Simulation summary

Crystal  Symmetry  Case  Theory  Result
InGaAl2N4  P-42m  neutral Ga on the In site, 32-atom cell, from the pure elements  r2SCAN  formation energy -1.45 eV
LaRu2P2  I4/mmm  -  PBEsol  volume 17.1 Å³/atom